Calculated properties

Q: What does PBE give for rock-salt scandium mononitride?
A: The theoretical density is 4.246 g cm⁻³, the mean nearest-neighbour (NN) spacing is 2.259 Å, the a-axis lattice constant is 4.518 Å and the shortest Sc–X distance (X any atom) is 2.259 Å.
In experiments on ScN (Fm-3m), the density is 4.21 g/cm³ (cubic, theoretical (fully dense) density) and a = 4.502 Å (rocksalt).